With DFT (PBEsol), we obtain for AuV2 in I4/mmm a DOS within ~0.2 eV of E_F of 0.733 states/eV per atom and an average band velocity magnitude at E_F of 3.268 10⁵ m/s.